Calculations on MnCo4In5 intermetallic in P4/mmm with optPBE-vdW yield a density of states within about 0.2 eV of the Fermi energy of 0.614 states/eV per atom, a spin polarization near the Fermi level of -2.17 % and a largest atomic spin magnetic moment of 2.992 μ_B.
With DFT (LDA), we obtain for PtCoSn intermetallic in C2/m a magnetic moment per atom of 0.19 μB/atom.